Relaxed structures from a DFT study of a neutral Te atom on P's site in H-covered GaP(001)-2×2

They can include metastable forms and reference structures, such as a clean host or a free molecule. Learned potentials proposed many of the starting structures, and made any amorphous part.

A slab (Ga56H16P63Te, net moment 0.8 μB), relaxed in r2SCAN+rVV10 with the first 28 atoms held:
136
Lattice="10.8736 0 0 0 10.8736 0 0 0 32.5" pbc="T T F"
H 0.59 0.59 6
H 6.027 0.59 6
H 2.128 2.128 6
H 7.565 2.128 6
H 4.846 4.846 6
H 10.283 4.846 6
H 0.59 6.027 6
H 6.027 6.027 6
H 2.128 7.565 6
H 7.565 7.565 6
H 4.846 10.283 6
H 10.283 10.283 6
P 1.359 1.359 6.929
P 6.796 1.359 6.929
P 4.078 4.078 6.929
P 9.514 4.078 6.929
P 1.359 6.796 6.929
P 6.796 6.796 6.929
P 4.078 9.514 6.929
P 9.514 9.514 6.929
Ga 2.718 0 8.288
Ga 8.155 0 8.288
Ga 0 2.718 8.288
Ga 5.437 2.718 8.288
Ga 2.718 5.437 8.288
Ga 8.155 5.437 8.288
Ga 0 8.155 8.288
Ga 5.437 8.155 8.288
P 4.07 1.394 9.645
P 9.505 1.392 9.647
P 1.394 4.07 9.645
P 6.828 4.069 9.645
P 4.069 6.828 9.645
P 9.508 6.829 9.647
P 1.392 9.505 9.647
P 6.829 9.508 9.647
Ga 0.025 0.025 10.978
Ga 5.467 0.034 10.978
Ga 2.773 2.774 11.029
Ga 8.207 2.775 11.032
Ga 0.034 5.467 10.978
Ga 5.467 5.467 10.976
Ga 2.774 8.207 11.032
Ga 8.215 8.215 11.031
P 1.391 1.391 12.344
P 6.832 6.832 12.344
P 6.831 1.393 12.36
P 4.129 4.129 12.378
P 9.566 4.129 12.373
P 1.393 6.831 12.36
P 4.129 9.566 12.373
P 9.565 9.565 12.387
Ga 2.741 0.035 13.711
Ga 8.193 0.045 13.738
Ga 0.034 2.74 13.711
Ga 5.478 2.759 13.724
Ga 2.759 5.479 13.724
Ga 8.204 5.498 13.711
Ga 0.045 8.192 13.738
Ga 5.497 8.203 13.711
P 4.116 1.379 15.067
P 9.565 1.39 15.099
P 1.379 4.116 15.065
P 6.864 4.116 15.065
P 4.116 6.864 15.067
P 9.541 6.852 15.099
P 6.852 9.541 15.097
P 1.391 9.565 15.097
Ga 2.596 2.598 16.34
Ga 5.645 5.643 16.331
Ga 5.479 0.028 16.43
Ga 8.209 2.761 16.436
Ga 0.03 5.478 16.429
Ga 2.76 8.21 16.436
Ga 0.029 0.027 16.487
Ga 8.21 8.213 16.494
P 6.872 1.365 17.768
P 9.557 4.121 17.788
P 1.365 6.872 17.768
P 4.121 9.557 17.788
P 1.368 1.368 17.89
Te 4.122 4.122 17.894
P 6.869 6.869 17.89
P 9.558 9.558 17.88
Ga 2.795 0 19.204
Ga 8.18 0.066 19.206
Ga 10.868 2.789 19.204
Ga 8.245 5.45 19.204
Ga 0.06 8.173 19.206
Ga 5.444 8.239 19.204
Ga 5.69 2.542 19.364
Ga 2.549 5.697 19.364
P 4.168 1.304 20.609
P 9.497 1.458 20.574
P 6.933 4.071 20.592
P 1.307 4.167 20.592
P 9.616 6.781 20.574
P 4.07 6.935 20.609
P 1.456 9.498 20.558
P 6.784 9.614 20.558
Ga 0.051 0.04 21.765
Ga 2.757 2.768 21.774
Ga 5.482 5.471 21.773
Ga 8.188 8.198 21.766
Ga 5.496 0.01 22.11
Ga 8.208 2.764 22.11
Ga 0.031 5.475 22.109
Ga 2.743 8.229 22.11
P 1.403 1.402 23.059
P 4.12 4.12 23.061
P 6.836 6.836 23.059
P 9.556 9.556 23.053
P 6.841 1.398 23.526
P 9.556 4.119 23.55
P 1.399 6.84 23.526
P 4.12 9.556 23.549
Ga 5.262 2.825 24.647
Ga 2.978 5.414 24.647
Ga 10.693 8.266 24.644
Ga 8.42 10.846 24.644
Ga 2.692 0.269 24.651
Ga 0.117 2.539 24.651
Ga 8.122 5.699 24.651
Ga 5.547 7.97 24.651
P 2.039 3.486 25.758
P 6.2 4.752 25.758
P 7.472 8.922 25.754
P 0.767 10.191 25.754
P 10.076 0.883 26.069
P 3.604 1.921 26.073
P 4.635 6.318 26.073
P 9.037 7.355 26.068
H 1.701 3.829 27.088
H 6.538 4.41 27.088
H 7.132 9.261 27.084
H 1.107 9.851 27.084

A slab (Ga56H16P63Te, net moment 0.6 μB), relaxed in r2SCAN+rVV10 with the first 28 atoms held:
136
Lattice="10.8736 0 0 0 10.8736 0 0 0 32.5" pbc="T T F"
H 0.59 0.59 6
H 6.027 0.59 6
H 2.128 2.128 6
H 7.565 2.128 6
H 4.846 4.846 6
H 10.283 4.846 6
H 0.59 6.027 6
H 6.027 6.027 6
H 2.128 7.565 6
H 7.565 7.565 6
H 4.846 10.283 6
H 10.283 10.283 6
P 1.359 1.359 6.929
P 6.796 1.359 6.929
P 4.078 4.078 6.929
P 9.514 4.078 6.929
P 1.359 6.796 6.929
P 6.796 6.796 6.929
P 4.078 9.514 6.929
P 9.514 9.514 6.929
Ga 2.718 0 8.288
Ga 8.155 0 8.288
Ga 0 2.718 8.288
Ga 5.437 2.718 8.288
Ga 2.718 5.437 8.288
Ga 8.155 5.437 8.288
Ga 0 8.155 8.288
Ga 5.437 8.155 8.288
P 4.07 1.394 9.645
P 9.505 1.392 9.647
P 1.394 4.07 9.645
P 6.828 4.069 9.645
P 4.069 6.828 9.645
P 9.507 6.829 9.647
P 1.392 9.505 9.647
P 6.829 9.507 9.647
Ga 0.026 0.025 10.978
Ga 5.467 0.034 10.977
Ga 2.773 2.773 11.029
Ga 8.207 2.775 11.032
Ga 0.034 5.466 10.977
Ga 5.468 5.467 10.976
Ga 2.774 8.207 11.032
Ga 8.215 8.215 11.031
P 1.391 1.391 12.345
P 6.832 6.832 12.345
P 6.831 1.393 12.36
P 4.128 4.128 12.378
P 9.566 4.129 12.373
P 1.393 6.831 12.36
P 4.129 9.566 12.373
P 9.565 9.565 12.387
Ga 2.741 0.034 13.711
Ga 8.192 0.045 13.738
Ga 0.033 2.74 13.711
Ga 5.478 2.758 13.724
Ga 2.759 5.479 13.723
Ga 8.203 5.496 13.711
Ga 0.044 8.192 13.738
Ga 5.496 8.203 13.711
P 4.117 1.378 15.068
P 9.565 1.39 15.1
P 1.378 4.117 15.066
P 6.864 4.115 15.066
P 4.115 6.864 15.067
P 9.54 6.852 15.1
P 6.852 9.54 15.098
P 1.39 9.565 15.098
Ga 2.596 2.598 16.338
Ga 5.642 5.641 16.328
Ga 5.479 0.027 16.429
Ga 8.208 2.76 16.436
Ga 0.029 5.478 16.429
Ga 2.758 8.21 16.436
Ga 0.029 0.026 16.486
Ga 8.209 8.211 16.492
P 6.872 1.363 17.771
P 9.556 4.12 17.789
P 1.364 6.871 17.771
P 4.12 9.556 17.789
P 1.368 1.368 17.891
Te 4.122 4.12 17.895
P 6.867 6.867 17.89
P 9.557 9.556 17.879
Ga 8.179 0.063 19.205
Ga 10.867 2.789 19.205
Ga 8.243 5.448 19.205
Ga 0.057 8.172 19.205
Ga 5.442 8.237 19.205
Ga 2.794 10.872 19.205
Ga 5.688 2.54 19.363
Ga 2.548 5.694 19.362
P 4.168 1.302 20.612
P 9.495 1.457 20.577
P 6.931 4.068 20.595
P 1.306 4.167 20.596
P 9.614 6.779 20.577
P 4.067 6.934 20.612
P 1.454 9.496 20.561
P 6.782 9.612 20.561
Ga 0.049 0.039 21.767
Ga 2.756 2.766 21.777
Ga 5.479 5.469 21.775
Ga 8.187 8.196 21.768
Ga 5.494 0.008 22.112
Ga 8.207 2.761 22.112
Ga 0.028 5.473 22.112
Ga 2.741 8.226 22.112
P 1.401 1.401 23.065
P 4.118 4.118 23.066
P 6.834 6.834 23.064
P 9.555 9.554 23.058
P 6.839 1.396 23.529
P 1.396 6.839 23.529
P 9.554 4.117 23.553
P 4.117 9.554 23.552
Ga 10.691 8.264 24.649
Ga 8.417 10.844 24.649
Ga 2.691 0.266 24.655
Ga 0.114 2.537 24.656
Ga 5.26 2.822 24.651
Ga 2.974 5.412 24.651
Ga 8.12 5.696 24.655
Ga 5.543 7.967 24.655
P 2.035 3.484 25.765
P 6.199 4.75 25.764
P 7.468 8.919 25.76
P 0.766 10.188 25.761
P 10.074 0.88 26.073
P 3.601 1.919 26.077
P 4.633 6.315 26.078
P 9.034 7.354 26.073
H 1.698 3.828 27.095
H 6.536 4.407 27.095
H 7.13 9.26 27.091
H 1.105 9.848 27.091

A slab (Ga56H16P63Te), relaxed in r2SCAN+rVV10 with the first 28 atoms held:
136
Lattice="10.8736 0 0 0 10.8736 0 0 0 32.5" pbc="T T F"
H 0.59 0.59 6
H 6.027 0.59 6
H 2.128 2.128 6
H 7.565 2.128 6
H 4.846 4.846 6
H 10.283 4.846 6
H 0.59 6.027 6
H 6.027 6.027 6
H 2.128 7.565 6
H 7.565 7.565 6
H 4.846 10.283 6
H 10.283 10.283 6
P 1.359 1.359 6.929
P 6.796 1.359 6.929
P 4.078 4.078 6.929
P 9.514 4.078 6.929
P 1.359 6.796 6.929
P 6.796 6.796 6.929
P 4.078 9.514 6.929
P 9.514 9.514 6.929
Ga 2.718 0 8.288
Ga 8.155 0 8.288
Ga 0 2.718 8.288
Ga 5.437 2.718 8.288
Ga 2.718 5.437 8.288
Ga 8.155 5.437 8.288
Ga 0 8.155 8.288
Ga 5.437 8.155 8.288
P 4.075 1.39 9.645
P 9.501 1.395 9.645
P 1.391 4.073 9.647
P 6.832 4.064 9.645
P 4.066 6.83 9.647
P 9.51 6.828 9.647
P 1.393 9.503 9.647
P 6.827 9.511 9.645
Ga 0.021 0.025 10.968
Ga 5.461 0.024 10.988
Ga 2.783 2.777 11.022
Ga 8.215 2.779 11.041
Ga 0.031 5.467 10.99
Ga 5.463 5.457 10.968
Ga 2.772 8.209 11.042
Ga 8.214 8.219 11.022
P 1.392 1.392 12.317
P 6.829 6.829 12.317
P 6.83 1.393 12.361
P 4.128 4.128 12.378
P 9.568 4.131 12.393
P 1.393 6.829 12.371
P 4.125 9.562 12.393
P 9.566 9.565 12.378
Ga 2.723 0.046 13.709
Ga 8.197 0.041 13.725
Ga 0.076 2.753 13.709
Ga 5.478 2.759 13.725
Ga 2.765 5.473 13.739
Ga 8.19 5.513 13.709
Ga 0.036 8.2 13.739
Ga 5.483 8.159 13.709
P 4.067 1.423 15.063
P 9.603 1.382 15.063
P 1.416 4.104 15.096
P 6.819 4.165 15.062
P 4.128 6.826 15.098
P 9.541 6.852 15.098
P 6.86 9.503 15.061
P 1.39 9.564 15.097
Ga 8.362 2.926 16.275
Ga 5.312 10.747 16.266
Ga 0.057 5.491 16.425
Ga 2.744 8.182 16.432
Ga 0.049 0.036 16.497
Ga 2.753 2.763 16.503
Ga 5.476 5.483 16.497
Ga 8.198 8.191 16.504
Te 6.835 1.399 17.774
P 9.591 4.153 17.793
P 1.399 6.836 17.782
P 4.087 9.523 17.792
P 1.4 1.399 17.876
P 4.089 4.15 17.867
P 6.836 6.836 17.876
P 9.587 9.526 17.868
Ga 2.788 0.006 19.199
Ga 0.013 2.794 19.199
Ga 2.714 5.529 19.209
Ga 8.237 5.455 19.199
Ga 0.086 8.146 19.21
Ga 5.438 8.219 19.199
Ga 5.349 2.882 19.378
Ga 8.323 10.795 19.374
P 4.138 1.325 20.602
P 9.536 1.474 20.601
P 6.912 4.099 20.585
P 1.343 4.175 20.551
P 9.612 6.779 20.568
P 4.062 6.895 20.567
P 1.459 9.498 20.551
P 6.765 9.575 20.585
Ga 0.071 0.031 21.789
Ga 2.73 2.769 21.79
Ga 5.482 5.494 21.789
Ga 8.194 8.179 21.79
Ga 5.483 0.025 22.099
Ga 8.192 2.774 22.099
Ga 0.045 5.462 22.078
Ga 2.756 8.211 22.078
P 4.119 4.119 23.044
P 9.557 9.554 23.044
P 1.4 1.4 23.08
P 6.837 6.837 23.081
P 6.837 1.4 23.517
P 9.558 4.12 23.528
P 1.401 6.837 23.505
P 4.117 9.554 23.528
Ga 5.254 2.833 24.635
Ga 2.979 5.407 24.631
Ga 10.696 8.265 24.631
Ga 8.42 10.84 24.635
Ga 2.698 0.262 24.658
Ga 0.102 2.537 24.659
Ga 8.13 5.693 24.659
Ga 5.544 7.98 24.66
P 2.037 3.486 25.748
P 0.765 10.187 25.749
P 6.2 4.75 25.753
P 7.475 8.923 25.753
P 10.064 0.875 26.071
P 3.611 1.924 26.07
P 4.627 6.313 26.065
P 9.047 7.359 26.065
H 1.71 3.838 27.078
H 6.521 4.395 27.084
H 7.155 9.278 27.084
H 1.092 9.835 27.079

A slab (Ga56H16P63Te), relaxed in r2SCAN+rVV10 with the first 28 atoms held:
136
Lattice="10.8736 0 0 0 10.8736 0 0 0 32.5" pbc="T T F"
H 0.59 0.59 6
H 6.027 0.59 6
H 2.128 2.128 6
H 7.565 2.128 6
H 4.846 4.846 6
H 10.283 4.846 6
H 0.59 6.027 6
H 6.027 6.027 6
H 2.128 7.565 6
H 7.565 7.565 6
H 4.846 10.283 6
H 10.283 10.283 6
P 1.359 1.359 6.929
P 6.796 1.359 6.929
P 4.078 4.078 6.929
P 9.514 4.078 6.929
P 1.359 6.796 6.929
P 6.796 6.796 6.929
P 4.078 9.514 6.929
P 9.514 9.514 6.929
Ga 2.718 0 8.288
Ga 8.155 0 8.288
Ga 0 2.718 8.288
Ga 5.437 2.718 8.288
Ga 2.718 5.437 8.288
Ga 8.155 5.437 8.288
Ga 0 8.155 8.288
Ga 5.437 8.155 8.288
P 4.072 1.39 9.648
P 9.507 1.393 9.649
P 1.389 4.072 9.634
P 9.51 6.828 9.648
P 6.827 9.509 9.634
P 6.831 4.068 9.65
P 4.067 6.833 9.65
P 1.395 9.505 9.655
Ga 0.025 0.03 10.989
Ga 5.454 0.008 10.979
Ga 2.757 2.767 11.017
Ga 8.214 2.774 11.041
Ga 0.045 5.473 10.98
Ga 5.463 5.464 10.975
Ga 8.221 8.231 11.016
Ga 2.778 8.208 11.054
P 6.84 1.356 12.343
P 6.819 6.866 12.324
P 1.393 1.392 12.357
P 4.093 4.137 12.359
P 9.599 4.117 12.379
P 1.393 6.83 12.379
P 4.125 9.564 12.412
P 9.566 9.564 12.391
Ga 5.311 2.591 13.59
Ga 8.347 5.655 13.591
Ga 2.73 0.04 13.748
Ga 0.052 8.21 13.747
Ga 8.198 0.028 13.752
Ga 0.063 2.743 13.752
Ga 2.752 5.477 13.754
Ga 5.487 8.189 13.752
P 4.07 1.382 15.131
P 9.596 1.357 15.104
P 1.414 4.103 15.12
Te 6.816 4.136 15.127
P 4.095 6.86 15.109
P 9.572 6.884 15.131
P 6.85 9.539 15.12
P 1.385 9.568 15.121
Ga 0.046 0.028 16.532
Ga 5.47 0.028 16.45
Ga 2.751 2.757 16.53
Ga 0.047 5.478 16.45
Ga 2.744 8.213 16.463
Ga 8.2 8.207 16.53
Ga 8.359 2.597 16.621
Ga 5.296 5.653 16.706
P 6.819 1.363 17.831
P 9.589 4.133 17.835
P 1.396 6.837 17.799
P 4.115 9.556 17.804
P 1.395 1.4 17.902
P 4.075 4.106 17.943
P 6.846 6.878 17.939
P 9.553 9.558 17.906
Ga 2.8 0.014 19.214
Ga 8.162 0.063 19.243
Ga 5.507 2.717 19.229
Ga 0.017 2.788 19.243
Ga 8.234 5.447 19.23
Ga 2.698 5.527 19.244
Ga 0.066 8.151 19.214
Ga 5.427 8.252 19.244
P 4.172 1.343 20.591
P 9.494 1.458 20.588
P 6.89 4.062 20.573
P 1.337 4.177 20.6
P 9.609 6.78 20.59
P 4.054 6.898 20.589
P 1.453 9.499 20.563
P 6.775 9.615 20.6
Ga 0.044 0.033 21.775
Ga 2.756 2.765 21.789
Ga 5.476 5.475 21.779
Ga 8.188 8.196 21.789
Ga 5.48 0.041 22.112
Ga 8.186 2.767 22.101
Ga 0.036 5.471 22.112
Ga 2.743 8.209 22.098
P 1.396 1.398 23.069
P 4.12 4.12 23.074
P 6.832 6.832 23.073
P 9.554 9.556 23.07
P 6.833 1.406 23.538
P 9.545 4.118 23.539
P 1.395 6.841 23.534
P 4.111 9.557 23.534
Ga 2.687 0.261 24.655
Ga 0.102 2.538 24.651
Ga 5.255 2.83 24.66
Ga 2.975 5.415 24.651
Ga 8.122 5.697 24.66
Ga 5.537 7.977 24.651
Ga 10.69 8.265 24.655
Ga 8.414 10.85 24.651
P 2.027 3.488 25.764
P 6.196 4.755 25.778
P 7.464 8.925 25.764
P 0.763 10.189 25.771
P 10.068 0.884 26.078
P 3.595 1.919 26.078
P 4.628 6.324 26.08
P 9.032 7.357 26.078
H 1.689 3.825 27.095
H 6.53 4.422 27.111
H 7.127 9.263 27.095
H 1.098 9.854 27.103

A slab (Ga56H16P63Te), relaxed in r2SCAN+rVV10 with the first 28 atoms held:
136
Lattice="10.8736 0 0 0 10.8736 0 0 0 32.5" pbc="T T F"
H 0.59 0.59 6
H 6.027 0.59 6
H 2.128 2.128 6
H 7.565 2.128 6
H 4.846 4.846 6
H 10.283 4.846 6
H 0.59 6.027 6
H 6.027 6.027 6
H 2.128 7.565 6
H 7.565 7.565 6
H 4.846 10.283 6
H 10.283 10.283 6
P 1.359 1.359 6.929
P 6.796 1.359 6.929
P 4.078 4.078 6.929
P 9.514 4.078 6.929
P 1.359 6.796 6.929
P 6.796 6.796 6.929
P 4.078 9.514 6.929
P 9.514 9.514 6.929
Ga 2.718 0 8.288
Ga 8.155 0 8.288
Ga 0 2.718 8.288
Ga 5.437 2.718 8.288
Ga 2.718 5.437 8.288
Ga 8.155 5.437 8.288
Ga 0 8.155 8.288
Ga 5.437 8.155 8.288
P 4.073 1.389 9.634
P 1.39 4.071 9.647
P 9.509 6.826 9.634
P 1.393 9.507 9.65
P 6.829 9.51 9.648
P 9.505 1.395 9.655
P 6.833 4.067 9.65
P 4.068 6.832 9.651
Ga 0.03 0.025 10.989
Ga 5.474 0.044 10.981
Ga 2.767 2.755 11.017
Ga 0.009 5.453 10.98
Ga 5.464 5.463 10.975
Ga 2.774 8.213 11.042
Ga 8.232 8.22 11.016
Ga 8.208 2.778 11.055
P 1.356 6.839 12.344
P 6.866 6.819 12.324
P 1.392 1.392 12.358
P 6.831 1.393 12.381
P 4.137 4.092 12.359
P 9.564 4.125 12.413
P 4.118 9.598 12.38
P 9.565 9.566 12.391
Ga 2.592 5.31 13.592
Ga 5.656 8.345 13.593
Ga 8.212 0.054 13.749
Ga 0.038 2.728 13.75
Ga 2.744 0.064 13.754
Ga 5.476 2.751 13.756
Ga 8.19 5.488 13.754
Ga 0.027 8.197 13.754
P 4.101 1.414 15.124
P 9.569 1.384 15.126
P 1.38 4.071 15.13
P 6.859 4.094 15.11
Te 4.136 6.816 15.13
P 9.538 6.851 15.123
P 1.357 9.595 15.105
P 6.884 9.573 15.13
Ga 0.031 0.043 16.538
Ga 5.478 0.046 16.453
Ga 8.212 2.745 16.465
Ga 2.754 2.753 16.535
Ga 0.028 5.47 16.453
Ga 8.204 8.203 16.534
Ga 2.596 8.36 16.627
Ga 5.658 5.291 16.712
P 6.837 1.397 17.802
P 9.555 4.116 17.807
P 1.363 6.818 17.835
P 4.134 9.59 17.839
P 1.4 1.395 17.905
P 4.105 4.075 17.946
P 6.878 6.847 17.941
P 9.558 9.553 17.909
Ga 2.795 0.024 19.248
Ga 8.157 0.073 19.218
Ga 5.518 2.692 19.247
Ga 0.007 2.794 19.218
Ga 8.258 5.436 19.247
Ga 2.723 5.513 19.234
Ga 0.056 8.156 19.248
Ga 5.441 8.227 19.234
P 4.179 1.334 20.62
P 9.495 1.456 20.581
P 6.894 4.058 20.574
P 1.346 4.169 20.578
P 9.617 6.772 20.62
P 4.059 6.892 20.592
P 1.454 9.498 20.575
P 6.783 9.606 20.577
Ga 0.042 0.035 21.78
Ga 2.755 2.766 21.794
Ga 5.484 5.467 21.783
Ga 8.186 8.197 21.794
Ga 5.493 0.016 22.116
Ga 8.186 2.766 22.101
Ga 0.062 5.459 22.116
Ga 2.745 8.207 22.105
P 1.397 1.396 23.071
P 4.119 4.121 23.077
P 6.831 6.832 23.076
P 9.556 9.555 23.072
P 6.84 1.396 23.536
P 9.555 4.111 23.537
P 1.406 6.834 23.541
P 4.118 9.546 23.542
Ga 2.69 0.255 24.654
Ga 0.107 2.535 24.658
Ga 5.261 2.823 24.655
Ga 2.982 5.409 24.664
Ga 8.128 5.69 24.655
Ga 5.543 7.969 24.664
Ga 10.697 8.261 24.654
Ga 8.417 10.845 24.658
P 2.035 3.48 25.768
P 6.205 4.747 25.77
P 7.472 8.917 25.767
P 0.765 10.186 25.768
P 10.071 0.881 26.083
P 3.603 1.911 26.075
P 4.637 6.314 26.091
P 9.041 7.348 26.075
H 1.698 3.814 27.1
H 6.545 4.407 27.1
H 7.138 9.253 27.1
H 1.103 9.848 27.099
